According to PBEsol, GaAlWO₆ (P3̄1c, #163) has a lowest optical phonon at the zone centre (negative if imaginary) of 110.8 cm⁻¹, a mean electronic relative permittivity of 5.307, a long-wavelength refractive index (mean over directions) of 2.304 and a birefringence (extraordinary less ordinary index) of -0.147. According to LDA, BeAuVO4 (I-4) (on the lattice of BeAgVO4) has a lowest optical phonon at the zone centre (negative if imaginary) of -74.49 cm⁻¹. According to PET-OMat-S (machine-learned potential), Pb₄Se₃S (Cm, #8) has a lowest optical phonon at the zone centre (negative if imaginary) of 17.91 cm⁻¹. According to PET-OMat-S (machine-learned potential), Ga₂Al₅As₂Sb₅ (R3m, #160) (+2.4% strain applied along the [0001] axis) has a lowest optical phonon at the zone centre (negative if imaginary) of 28.81 cm⁻¹. At the PBEsol level, SrGa2O4 (P21) (on the lattice of SrAl2O4) shows a lowest optical phonon at the zone centre (negative if imaginary) of 74.32 cm⁻¹, a mean electronic relative permittivity of 3.496 and a long-wavelength refractive index (mean over directions) of 1.870. According to PBEsol, La2InGe3Al4 (Amm2) has a lowest optical phonon at the zone centre (negative if imaginary) of 57.03 cm⁻¹. According to LDA, gamma-titanium aluminide (P4/mmm, #123) (-2% strain applied along the [001] axis) has a lowest optical phonon at the zone centre (negative if imaginary) of 283.3 cm⁻¹. According to HSE06, La₄Mg₃Ga (R3̄m, #166) has a lowest optical phonon at the zone centre (negative if imaginary) of 63.48 cm⁻¹. At the HSE06 level, CuPO₂ (I4̄2d, #122) (remark: doubtful: it relaxed to a cell whose proportions differ from the given one's by over 8%) shows a lowest optical phonon at the zone centre (negative if imaginary) of -781.7 cm⁻¹. According to PBEsol, CaSnO3 (R-3) (-1% biaxial strain in the (0001) plane) has a lowest optical phonon at the zone centre (negative if imaginary) of 151.8 cm⁻¹, a mean electronic relative permittivity of 3.890, a long-wavelength refractive index (mean over directions) of 1.972 and a birefringence (extraordinary less ordinary index) of -0.083. At the HSE06 level, NiCrF₆ (R3̄, #148) (in the unit cell of NiMoF₆) shows a lowest optical phonon at the zone centre (negative if imaginary) of 77.17 cm⁻¹. At the HSE06 level, Ta₂W₂Nb (I4mm, #107) shows a lowest optical phonon at the zone centre (negative if imaginary) of 63.72 cm⁻¹.